Simulation summary

Q: What does HSE06 give for complex of Cl_Se and an adjacent in-plane V_Se in a free-standing 2H-phase WSe₂ monolayer (remark: such values missed their lab check)?
A: The (0/+) thermodynamic transition level above the valence band edge is 0.79 eV, the donor ionization energy (0/+) is 1.29 eV, the Fermi-level position of the +1/0 charge-state transition, with the vacuum level as zero is -4.68 eV, the acceptor ionization energy (−/0) is 1.76 eV, the (−/0) thermodynamic transition level below the conduction band edge is 0.31 eV and the Fermi-level position of the 0/-1 charge-state transition, with the vacuum level as zero is -3.71 eV.

Task: estimate the DD-r2SCAN result for interstitial Pt (Ptᵢ) in 4H-SiC (total magnetic moment 1 μB for q = -1 and 0 μB for q = -2).
Answer: (2−/−) thermodynamic transition level above the valence band edge 3.19 eV and (2−/−) thermodynamic transition level below the conduction band edge 0.31 eV

Q: What does r2SCAN give for Ag incorporated on the Zr sublattice (Ag_Zr) in m-ZrO₂ (most stable configuration of each charge state) (remark: not checked against measurements)?
A: The (2−/−) thermodynamic transition level above the valence band edge is 1.55 eV, the dε(-1/-2)/dP, referenced to the VBM is 27 meV/GPa and the rate of change with pressure of EC − ET for the (-1/-2) level is -27 meV/GPa.

Task: estimate the r2SCAN with HSE06 band edges result for interstitial P (Pᵢ) in C (Fd3̄m) (remark: a lower state may be missing; the host's gap may be too narrow).
Answer: (0/+) thermodynamic transition level above the valence band edge 1.62 eV, donor ionization energy (0/+) 3.68 eV, acceptor ionization energy (−/0) 4.20 eV and (−/0) thermodynamic transition level below the conduction band edge 1.10 eV

Q: What does HSE06 give for vanadium on Hf's site in free-standing monolayer 1T-HfSe2 (remark: a charge is only barely stable; such values missed their lab check)?
A: The (2−/−) thermodynamic transition level above the valence band edge is 1.35 eV, the (2−/−) thermodynamic transition level below the conduction band edge is 0.01 eV and the Fermi-level position of the -1/-2 charge-state transition, with the vacuum level as zero is -4.79 eV.

Task: estimate the DD-RSH-CAM result for Bi on Si's site in α-quartz SiO2 (P3221) (remark: spin-orbit coupling matters here, and is left out; the host's gap may be too wide; this method missed its lab check).
Answer: (0/+) thermodynamic transition level above the valence band edge 4.40 eV, donor ionization energy (0/+) 6.52 eV, acceptor ionization energy (−/0) 5.12 eV, (−/0) thermodynamic transition level below the conduction band edge 5.80 eV, (3−/−) thermodynamic transition level above the valence band edge 9.93 eV and (3−/−) thermodynamic transition level below the conduction band edge 1.00 eV

Task: estimate the r2SCAN result for an Cu atom inserted into amorphous Si₃N₄ (mean over the most stable site of each cell) (remark: not checked against measurements; a learned potential made the glass; the guest binds to a flaw of the glass in some cells; a charge between them is left out, as it didn't stay on the guest).
Answer: (−/+) thermodynamic transition level above the valence band edge 1.92 eV

Task: estimate the HSE06 result for Mn incorporated on the Ta sublattice (Mn_Ta) in B-Ta₂O₅ (remark: less sure for a partly filled d or f shell; the host's gap is unsure; this method missed its lab check).
Answer: (3−/2−) thermodynamic transition level above the valence band edge 3.19 eV and (3−/2−) thermodynamic transition level below the conduction band edge 1.57 eV

Task: estimate the DD-RSH-CAM result for Mn incorporated on the Si sublattice (Mn_Si) in zinc-blende Ge₀.₅Si₀.₅ (remark: may be too deep; less sure for a partly filled d or f shell; a charge may not be stable; this method missed its lab check).
Answer: (2−/−) thermodynamic transition level above the valence band edge 0.81 eV and (2−/−) thermodynamic transition level below the conduction band edge 0.20 eV

Task: estimate the r2SCAN result for interstitial Li in monoclinic HfO2 (P21/c) (net spin 1 μB at charge 0 and 0 μB at charge -1) (remark: one charge is never the lowest (negative U); one charge would lose its carrier to a band; this method missed its lab check).
Answer: acceptor ionization energy (−/0) 4.59 eV and (−/0) thermodynamic transition level below the conduction band edge -0.01 eV

Q: What does DD-RSH-CAM give for Ru incorporated on the Sr sublattice (Ru_Sr) in cubic SrTiO₃ (remark: less sure for a partly filled d or f shell)?
A: The (3+/4+) thermodynamic transition level above the valence band edge is 0.72 eV, the (3+/4+) thermodynamic transition level below the conduction band edge is 3.55 eV, the (2+/3+) thermodynamic transition level above the valence band edge is 1.20 eV, the (2+/3+) thermodynamic transition level below the conduction band edge is 3.07 eV, the (+/2+) thermodynamic transition level above the valence band edge is 2.19 eV and the (+/2+) thermodynamic transition level below the conduction band edge is 2.08 eV.

Q: What does HSE06 give for La incorporated on the Li sublattice (La_Li) in rhombohedral LiNbO₃ (R3c) (remark: less sure for a partly filled d or f shell; the carriers may be the host's own; a charge may not be stable; the host's gap is unsure)?
A: The (2+/3+) thermodynamic transition level above the valence band edge is 0.72 eV and the (2+/3+) thermodynamic transition level below the conduction band edge is 4.51 eV.

Task: estimate the r2SCAN+rVV10 with HSE06 band edges result for Sn incorporated on the Te sublattice (Sn_Te) in hexagonal MoTe₂.
Answer: acceptor ionization energy (−/0) 0.64 eV and (−/0) thermodynamic transition level below the conduction band edge 0.55 eV

Q: What does r2SCAN with HSE06 band edges give for interstitial B in MgAl2O4 spinel (Fd-3m) (remark: a lower state may be missing; an unsure finite-size correction; the host's gap may be too narrow)?
A: The (+/3+) thermodynamic transition level above the valence band edge is 4.45 eV and the (+/3+) thermodynamic transition level below the conduction band edge is 2.73 eV.

Q: What does DD-RSH-CAM give for Cu incorporated on the Y sublattice (Cu_Y) in YAl₃N₄ (Cm) (alloy with an ordered atomic arrangement) (remark: not converged with the cell's size; less sure for a partly filled d or f shell; this method missed its lab check)?
A: The (2+/4+) thermodynamic transition level above the valence band edge is 1.05 eV and the (2+/4+) thermodynamic transition level below the conduction band edge is 3.21 eV.

In experiments on Si (Fd-3m), the defect level above the valence band is 0.4 eV (for W, donor, probably interstitial).
Task: estimate the HSE06 result for interstitial W (Wᵢ) in diamond cubic Si (Fd3̄m) (most stable configuration of each charge state).
Answer: (0/+) thermodynamic transition level above the valence band edge 0.36 eV, dε(+1/0)/dP, referenced to the VBM -15 meV/GPa and rate of change with pressure of EC − ET for the (+1/0) level -3 meV/GPa

Task: estimate the r2SCAN with HSE06 band edges result for W on Al's site in alpha-AlF3 (R-3c) (remark: spin-orbit coupling matters here, and is left out; less sure for a partly filled d or f shell; an unsure finite-size correction; the host's gap may be too narrow).
Answer: (+/2+) thermodynamic transition level above the valence band edge 3.30 eV and (+/2+) thermodynamic transition level below the conduction band edge 7.21 eV

Task: estimate the r2SCAN result for interstitial O in amorphous In-Ga-Zn oxide (In:Ga:Zn = 5:1:3) (at a site where it rests at charge 0 as a peroxide ion, with O bonded to Ga at 1.87 Å, In at 2.20 Å, and O bonded to Zn at 1.98 Å, Zn at 2.07 Å) (remark: a learned potential made the glass; not checked against measurements, and a related check on crystals missed; one site in one model).
Answer: (2−/0) thermodynamic transition level above the valence band edge 0.66 eV

Task: estimate the HSE06 + a hydrogenic model with r2SCAN's band mass result for interstitial Cu (Cuᵢ) in 2H-WS₂ (remark: a lower state may be missing; less sure for a partly filled d or f shell; this method missed its lab check).
Answer: (0/+) thermodynamic transition level above the valence band edge 1.51 eV and donor ionization energy (0/+) 0.08 eV

Q: What does r2SCAN+rVV10 + spin-orbit coupling give for Bi-for-S substitution in a freestanding 1T-phase SnS₂ monolayer (remark: the same atoms are lower as another defect; such values missed their lab check)?
A: The (+/2+) thermodynamic transition level above the valence band edge is 0.09 eV, the (+/2+) thermodynamic transition level below the conduction band edge is 1.86 eV and the Fermi-level position of the +2/+1 charge-state transition, with the vacuum level as zero is -7.02 eV.

Q: What does r2SCAN with HSE06 band edges + a polaron self-interaction correction give for Na on Ga's site in ZnInGaO4 (R3m) (remark: the host's gap may be too narrow; the carriers probably lie mostly on the host's atoms)?
A: The (2−/−) thermodynamic transition level above the valence band edge is 1.64 eV and the (2−/−) thermodynamic transition level below the conduction band edge is 1.39 eV.

Task: estimate the r2SCAN with HSE06 band edges result for Sn on Si's site in Si2ON2 (Cmc21) (remark: the host's gap may be too narrow).
Answer: (2−/0) thermodynamic transition level above the valence band edge 4.74 eV and (2−/0) thermodynamic transition level below the conduction band edge 1.87 eV

Task: estimate the r2SCAN with HSE06 band edges result for Ge on Zr's site in HfZrO4 (P21) (an ordered alloy) (remark: the host's gap may be too narrow; the carriers probably lie mostly on the host's atoms).
Answer: (2−/0) thermodynamic transition level above the valence band edge 3.78 eV and (2−/0) thermodynamic transition level below the conduction band edge 1.93 eV

Experimentally, GaP (F-43m) has a defect level above the valence band of 60 meV (for Mg, acceptor, Ga site, low temperature) and a defect level above the valence band of 0.06 eV (for Mg, acceptor).
Q: What does DD-RSH-CAM + a hydrogenic model with r2SCAN's band mass give for Mg on Ga's site in zinc-blende GaP (F-43m) (remark: this method missed its lab check)?
A: The acceptor ionization energy (−/0) is 0.06 eV and the (−/0) thermodynamic transition level below the conduction band edge is 2.25 eV.

Q: What does HSE06 give for Ge incorporated on the Al sublattice (Ge_Al) in zinc-blende AlAs (F4̄3m) (remark: this method missed its lab check)?
A: The (0/+) thermodynamic transition level above the valence band edge is 1.85 eV and the donor ionization energy (0/+) is 0.24 eV.

Q: What does r2SCAN with HSE06 band edges give for Fe on Ti's site in anatase TiO2 (I41/amd) (remark: not converged with the cell's size; less sure for a partly filled d or f shell; a charge may not be stable; the host's gap is unsure; this method missed its lab check)?
A: The (2−/−) thermodynamic transition level above the valence band edge is 3.38 eV and the (2−/−) thermodynamic transition level below the conduction band edge is 0.25 eV.

Q: What does DD-RSH-CAM give for interstitial C (Cᵢ) in cubic CaF₂ (remark: a lower state may be missing; a charge may not be stable; the host's gap may be too wide; this method missed its lab check)?
A: The acceptor ionization energy (−/0) is 9.89 eV, the (−/0) thermodynamic transition level below the conduction band edge is 3.45 eV, the (2−/−) thermodynamic transition level above the valence band edge is 10.08 eV and the (2−/−) thermodynamic transition level below the conduction band edge is 3.26 eV.

Q: What does HSE06 give for interstitial oxygen in amorphous indium gallium zinc oxide (In:Ga:Zn = 1:3:2) (local structure when q = 0: peroxide unit, one O bound to Ga/Zn at 1.87/2.05 Å, the other to Zn/In at 2.07/2.14 Å) (remark: a learned potential made the glass; not checked against measurements, and a related check on crystals missed; one site in one model)?
A: The (2−/0) thermodynamic transition level above the valence band edge is 1.75 eV.

Task: estimate the HSE06 result for Al incorporated on the Si sublattice (Al_Si) in α-Si₃N₄ (substitutional on Wyckoff letter c (multiplicity 6), nitrogen coordination number 4, mean neighbour distance 1.73 Å) (remark: the host's gap may be too narrow; not checked against measurements).
Answer: acceptor ionization energy (−/0) 0.73 eV and (−/0) thermodynamic transition level below the conduction band edge 5.40 eV

Task: estimate the r2SCAN with HSE06 band edges result for interstitial Ar (Arᵢ) in cubic Y₂O₃ (Ia3̄) (remark: the carriers may be the host's own; a lower state may be missing; the guest may have taken a host atom's site; the host's gap may be too narrow; the carriers probably lie mostly on the host's atoms).
Answer: (0/2+) thermodynamic transition level above the valence band edge 0.93 eV and (0/2+) thermodynamic transition level below the conduction band edge 4.72 eV

Task: estimate the HSE06 result for Ir_Mo in free-standing monolayer 2H-MoSe₂ (remark: such values missed their lab check).
Answer: acceptor ionization energy (−/0) 1.59 eV, (−/0) thermodynamic transition level below the conduction band edge 0.38 eV and Fermi-level position of the 0/-1 charge-state transition, with the vacuum level as zero -4.13 eV

Q: What does HSE06 give for F incorporated on the C sublattice (F_C) in B₄C (Cm) (at the 2a Wyckoff position with 4 B nearest neighbours, average distance 1.56 Å) (remark: the host's gap may be too narrow)?
A: The (−/+) thermodynamic transition level above the valence band edge is 1.74 eV and the (−/+) thermodynamic transition level below the conduction band edge is 2.05 eV.